Computed values

Crystal; System; Functional; Remark; Standard deviation over atoms of the initial-state C 1s shift [eV]
SiO2 on the basal planes of 4H-SiC; mean line of the regular C atoms inside the 4H-SiC in a stack; PBEsol on HSE06 geometries; one small model of the interface; 0.10